DFT results

| crystal | space group | case | theory | remark | result |
|---|---|---|---|---|---|
| Si3CGe2 | I-4m2 | - | PBEsol | - | V/N 17 Å^3/atom |
| Ru3Re(0001) | P6_3/mmc | 8.6 Å thick | PBE | doubtful: it includes the strain energy of another functional's geometry | surface energy 2.7 J m⁻² |